Computed values

Task: estimate the PBEsol on r2SCAN geometries result for the mean line of the regular Ti atoms inside the electrode in a stack of o-phase Hf0.5Zr0.5O2 MIM stack with TiN(111) as both electrodes (remark: one small model of the interface).
Answer: standard deviation over atoms of the initial-state Ti 2p shift 0.06 eV

Q: What does PBEsol on r2SCAN geometries give for the mean line of the regular Ti atoms inside the electrode in a stack of TiN(001)/a-Al2O3/TiN(001) stack (remark: one small model of the interface; the stack has a lower, rebuilt form)?
A: The standard deviation over atoms of the initial-state Ti 2p shift is 0.02 eV.